DFT results

| Crystal | Space group | System | Theory | Remark | Result |
|---|---|---|---|---|---|
| InAl4P3As2 | Cm | - | DFT-PBE | - | lattice constant a 6.960 Å; b-axis length 4.019 Å; c-axis length 16.58 Å |
| AlZr2C MAX phase | - | - | DFT-PBE | - | DOS near EF (about ±0.4 eV) 0.400 states/eV per atom |
| SnInAg6 | P4/mmm, tetragonal | - | DFT-PBEsol | doubtful | DOS near EF (about ±0.4 eV) 0.316 states/eV per atom |
| YCeAg2Se4(100) surface | C2/m, monoclinic | 18.5 Å film | PBE0 | - | max. atomic spin moment ms 0.992 μ_B |
| NiSi | - | (001) film, about 9 Å thick, with Ir for the outermost Ni | DFT (r2SCAN) | - | work function Φ 4.9 eV |
| CoAgAl2 | P4/mmm | (110) surface, 8.1 Å film | vdW-DF-C09 | - | DOS near EF (about ±0.2 eV) 0.483 states/eV per atom; max. atomic spin moment ms 0.001 μ_B |
| MnNiSeTe | P3m1 | (11-20) surface, 5.8 Å film | DFT (r2SCAN) | doubtful | magnetization M 0.7 Bohr magnetons per atom |
| TiGeSi(010) surface | Fdd2, orthorhombic | 8.5 Å film | DFT-PBE | - | calculated Eg 0.0 eV |
| GaInSeTe | - | sheet | vdW-DF-C09 | doubtful | EA 4.4 eV |
| rock-salt NaF | - | Cl-for-F substitution, 1 in 16 | SevenNet-l3i5 (machine-learned potential) | - | substitutional energy 2.6 eV |
| BiSbS3 | R3m, rhombohedral | sheet, 1 layer | PBE+D3(BJ) | - | average nearest-neighbor distance 2.736 Å; thickness between the outermost atoms 6.577 Å; lattice constant a 3.938 Å |
| Al3Ga3PSb5 | P3m1, trigonal | neutral vacancy on the Ga sublattice (site 2 of 3), 36-atom cell | DFT (LDA) | doubtful | total spin moment ms of the cell 0.401 μ_B; max. atomic spin moment ms 0.028 μ_B |